First-principles data

Formula; Space group; System; Method; Remark; Result
NbH; I4/mmm; (001) surface, 11.8 Å film; LDA; -; work function φ 3.44 eV
YInTeSe; R3m; (11-20) surface, 8.4 Å film; AM05; -; ionisation energy 3.90 eV
Mg2SSe; R3m; Cl substituting for Se (site 1 of 2), 1 in 8; PET-OMAD-S+D3(BJ) (machine-learned potential); -; substitutional energy -0.09 eV
hexagonal-diamond Ge; P63/mmc; (10-10) surface, 10.4 Å film, hydrogen-capped; PBE; -; electron affinity χ 3.58 eV
monoclinic TiSiN2O; No. 9; neutral oxygen vacancy defect, 40-atom supercell, referenced to the pure elements; PBE; doubtful: it includes the strain energy of another functional's geometry; defect formation enthalpy ΔHf 5.29 eV
Bi2O2Te; I4/mmm; (101) surface, 7.7 Å film; PBE; -; electron affinity χ 3.26 eV
YGa2N3; P3m1; Zn substituting for Ga (site 2 of 2), 1 in 8; r²SCAN; -; "total magnetization of the cell 1 Bohr magnetons; maximum local spin moment 0.184 Bohr magnetons"
Hf2ZrSe2S4; -; 2D form; PBE; -; electron affinity χ 5.10 eV